Calculated properties

crystal, symmetry, system, functional, remark, result
gaseous RhOF2, -, name: difluorooxorhodium, G0W0@ωB97X-D3(BJ)//ωB97X-D3(BJ), not checked against measurements, "binding energy of occupied level 13 (counted from the highest, with levels of like energy grouped) 17.8 eV; binding energy of occupied level 14 (counted from the highest, with levels of like energy grouped) 17.9 eV; binding energy of occupied level 15 (counted from the highest, with levels of like energy grouped) 30.8 eV; binding energy of occupied level 16 (counted from the highest, with levels of like energy grouped) 31.8 eV; binding energy of occupied level 17 (counted from the highest, with levels of like energy grouped) 35.9 eV"
m-hafnium(IV) oxide, -, "silicon-scandium pair (SiHf–ScHf), charge 0, spin 1/2, about C1 symmetry, nucleus: O with 1 Si at 1.83 Å and 2 Hf at 2.11 Å, 2.48 Å from the atom with the most spin", HSE, "a lower, rearranged state exists", isotropic ¹⁷O hyperfine coupling a -2.91 MHz; axial ¹⁷O hyperfine coupling b (A∥ = a + 2b) -3.22 MHz; quadrupole coupling eQVzz/h of ¹⁷O -2.87 MHz; field-gradient asymmetry η 0.81; net spin on the atom (in its Voronoi cell) 0.016 electrons; net p spin on the atom (in its PAW sphere) 0.014 electrons
titanium monosilicide, No. 62, "molybdenum diffusing by the vacancy mechanism, on the Ti site, paired with a V_Ti, axes b < c < a", PBEsol on r2SCAN geometries, not checked against measurements, solute-vacancy binding energy (positive if they attract) 0.26 eV
α-quartz SiO2(10-10) with a vicinal silanol density of 7.6 nm⁻², -, "etch step (*O)3Si(OH) + HF(g) + HF(g) → (*O)2SiF(OH) + *OH + HF(g) (HF breaking the Si-O back bond, with a second HF as the proton's relay), 1.31 nm² surface cell", HSE06-D3(BJ)//r2SCAN+rVV10 with a ωB97M-V cluster correction, r2SCAN+rVV10 missed its lab check on barriers; a better way to the gas may need less, "overall barrier (largest rise from any state to a later one, desorption included) 2.61 eV"
wurtzite ZnO doped with 8.33% Ca on the cation sites, -, "(0001) film, biaxial strain ε = -2%, one Zn44Ca4O48 quasirandom cell, lowest-lying unconstrained +P to −P path found, 48 f.u.", GGA-PBEsol, not checked against measurements, switching barrier 55.9 meV per formula unit
hafnium zirconate, No. 7, "vacancy-yttrium pair (VO–YZr), ordered phase of the alloy, minimum-energy defect configuration at each q", HSE, the supercell may bias an open shell's anisotropy; not checked against measurements, slope of the formation energy with tensile biaxial strain in the (001) plane (charge 0) -43 meV/%; slope of the formation energy with tensile strain under uniaxial stress along [100] (charge 0) -9 meV/%
tetragonal (P42/nmc) ZrO2 with Ta on 6.25% of the cation sites and N on 3.12% of the anion sites, -, "stress-free, one quasi-random Zr30Ta2O62N2 cell", r2SCAN+rVV10, this method missed its lab check, energy relative to the polar Pca21 phase 28.5 meV per formula unit
bare Mo(110), -, "C atom (bonded to N and 3 C; one of 2 alike) of intact adsorbed W(NtBu)2(NMe2)2, coverage 0.65 per nm²", PBEsol ΔSCF on r2SCAN+rVV10 geometries, "not checked against measurements; partly dissociated, with a bond stretched by over 18%; at best metastable, as a reacted form is lower", "core-level C 1s binding-energy shift (relative to C bonded to N and 3 C in gaseous W(NtBu)2(NMe2)2, after adding the adsorbate-free surface's work function) -0.36 eV"
Al(C2H5)3* + RuF5* → Al(C2H5)3F* + RuF4* step on the (110) surface of RuAl with mixed Al/Ru termination, -, -, harmonic transition-state theory on r2SCAN+rVV10//rev-vdW-DF2, the same calculation in rev-vdW-DF2 missed its lab check on barriers; the slab's lower magnetic state isn't used; further bonds break past the saddle, "log10 of the forward rate constant in s⁻¹ (200 °C, per site at unit coverages) 7.9; log10 of the forward rate constant in s⁻¹ (300 °C, per site at unit coverages) 8.6; log10 of the forward rate constant in s⁻¹ (400 °C, per site at unit coverages) 9.1"
gaseous CI2, -, name: diiodomethylene, G0W0@ωB97X-D3(BJ)//ωB97X-D3(BJ), not checked against measurements, "binding energy of occupied level 8 (counted from the highest, with levels of like energy grouped) 21.7 eV; binding energy of occupied level 9 (counted from the highest, with levels of like energy grouped) 23.9 eV"
solid Fe(C16H22Si2) (C16H22Si2 has SMILES C=C([Si](C)(C)[c-]1cccc1)[Si](C)(C)[c-]1cccc1), -, "molecular crystal, sp. gr. P21/c, Z(primitive) = 4", rev-vdW-DF2, -, mean Fe-C bond length 2.042 Å; shortest intermolecular C-H contact 2.60 Å; shortest intermolecular Si-H contact 3.25 Å; shortest intermolecular H-H contact 2.27 Å; shortest intermolecular Fe-C contact 4.29 Å
surface decomposition of PF2* to PF* + F* on the Al termination of NiAl(100), -, -, rev-vdW-DF2, this method missed its lab check; an adsorbate has partly split; further bonds break past the saddle, activation barrier from the adsorbed reactant 0.03 eV